{"formula": "fluorinated m-ZrO₂(1̄11) with 18.0 F/nm²", "case": "reaction Zr(SCH3)4* → Zr vacancy + Zr(SCH3)4(g) at a top Zr atom (originally bonded to 6 F; already out on the surface, 6.4 Å from its lattice site), reconstructed surface, 1.33 nm² cell", "xc": "ωB97M-V//r2SCAN+rVV10", "remark": "not checked against measurements; a state may be metastable; includes a rearrangement of the surface; the surface has many rebuilt forms, and lower ones may exist; the surface is metastable, as it has a lower form", "energy to desorb the etch product [eV]": 3.84}
{"formula": "fluorinated α-phase Al₂O₃(0001) with 10.2 F per square nanometre", "case": "reaction AlCl* + 2 F* → Al vacancy + AlF2Cl(g) at a top Al atom (originally bonded to 3 F and 3 O), reconstructed surface, 1.37 nm² cell", "xc": "ωB97M-V//r2SCAN+rVV10", "remark": "not checked against measurements; the surface has many rebuilt forms, and lower ones may exist", "energy to desorb the etch product [eV]": 4.86}
{"formula": "MnCl₂ (101̄4)", "case": "reaction Mn(CH3COO)* + Cl* → Mn vacancy + MnCl(CH3COO)(g) at a top Mn atom (originally bonded to 5 Cl), simulation cell with a 1.58 nm² cross-section parallel to the surface", "xc": "r2SCAN+rVV10", "remark": "not checked against measurements", "energy to desorb the etch product [eV]": 2.94}
{"formula": "GaF₃(011̄2) slab at its fivefold-coordinated site", "case": "reaction Ga(NH2)2* + F* → Ga vacancy + GaF(NH2)2(g) at a top Ga atom (originally bonded to 5 F), simulation cell with a 2.01 nm² cross-section parallel to the surface", "xc": "HSE06-D3(BJ)//r2SCAN+rVV10", "remark": "not checked against measurements; a state may be metastable", "energy to desorb the etch product [eV]": 5.25}
{"formula": "(111)-oriented β-PbF₂ surface", "case": "reaction PbBr2* → Pb vacancy + PbBr2(g) at a top Pb atom (originally bonded to 7 F), simulation cell with a 1.35 nm² cross-section parallel to the surface", "xc": "HSE06-D3(BJ)//r2SCAN+rVV10", "remark": "not checked against measurements; may include a rearrangement of the surface; the vacancy's form may be peculiar to r2SCAN+rVV10", "energy to desorb the etch product [eV]": 2.95}
{"formula": "SnF₄ (001)", "case": "reaction Sn(THF)2* + 4 F* → Sn vacancy + SnF4(THF)2(g) at a top Sn atom (originally bonded to 6 F), simulation cell with a 1.65 nm² cross-section parallel to the surface", "xc": "ωB97M-V//r2SCAN+rVV10", "remark": "not checked against measurements; a state may be metastable", "energy to desorb the etch product [eV]": 4.07}
{"formula": "six-coordinate site of α-AlF₃(011̄2)", "case": "reaction Al(tfac)* + 2 F* → Al vacancy + AlF2(tfac)(g) (tfac = trifluoroacetylacetonate) at a top Al atom (originally bonded to 6 F), simulation cell with a 1.92 nm² cross-section parallel to the surface", "xc": "ωB97M-V//r2SCAN+rVV10", "remark": "not checked against measurements", "energy to desorb the etch product [eV]": 5.95}
{"formula": "β-ZrF₄(100) slab with one ZrF₄ unit added", "case": "reaction ZrH2* + 2 F* → ZrH2F2(g) at the added Zr atom (originally bonded to 6 F), simulation cell with a 1.54 nm² cross-section parallel to the surface", "xc": "rev-vdW-DF2//r2SCAN+rVV10", "remark": "not checked against measurements", "energy to desorb the etch product [eV]": 1.89}